Calculated properties

r2SCAN run on YHf2N3 in P-3m1 finished: cell parameter a = 3.256 Å, lattice parameter c = 8.073 Å, theoretical density = 10.93 g/cm3, mean nearest-neighbour (NN) spacing = 2.273 Å, average distance from N to its 6 nearest neighbors = 2.314 Å